crystal  system  method  remark  result
hydroxylated, reconstructed tetragonal SrTiO₃(001) with a SrO termination, twofold Sr-bridging OH and lattice OH, after adsorbing 6.6 HCl per nm²  1.21 nm² cell  r2SCAN+rVV10  a rebuilt layer, which a real surface needn't reach; from a provisional projection  mean ICOHP of the intact back bonds to O before the modification (surface Sr bonded to 1 Cl of the added atoms) -0.74 eV; mean ICOHP of the intact back bonds to O after the modification (surface Sr bonded to 1 Cl of the added atoms) -0.63 eV
restructured a-SiO₂ terminated by free OH after adsorption of 1.4 HF molecules per nm²  1.45 nm² cell  r2SCAN+rVV10  a rebuilt layer, which a real surface needn't reach; from a provisional projection; one patch of a glass that a learned potential made  mean ICOHP of the intact back bonds to O before the modification (surface Si bonded to 1 F of the added atoms) -8.95 eV; mean ICOHP of the intact back bonds to O after the modification (surface Si bonded to 1 F of the added atoms) -8.96 eV
initially clean m-ZrO₂(001) with 16.8 HF/nm² adsorbed (rearranged structure)  1.07 nm² cell  r2SCAN+rVV10  a rebuilt layer, which a real surface needn't reach; from a provisional projection  mean ICOHP of the intact back bonds to O before the modification (lifted surface Zr bonded to 6 F of the added atoms) -6.80 eV; mean ICOHP of the intact back bonds to O after the modification (lifted surface Zr bonded to 6 F of the added atoms) -3.15 eV